Sc- and Mo-codoped o-Hf0.5Zr0.5O2 (Pca2₁), Sc at 12.5% and Mo at 6.25% of the cation sublattice, fully relaxed, one Hf13Zr13Sc4Mo2O64 special quasirandom structure (SQS), single-domain, x_1 along the long axis and x_3 along P, with P referenced to fluorite by LDA (remark: not checked against measurements) => elastic stiffness C44 85 GPa, elastic stiffness C55 84 GPa, elastic stiffness C66 121 GPa
Pca2₁ ZrO2 with 6.25% Eu on cation sites, compensated by vacancies on 1.56% of O sites, fully relaxed, one Zr30Eu2O63 special quasirandom structure (SQS), single-domain, x_1 along the long axis and x_3 along P, with P referenced to fluorite by r²SCAN+rVV10 (remark: not checked against measurements) => elastic stiffness C44 74 GPa, elastic stiffness C55 75 GPa, elastic stiffness C66 109 GPa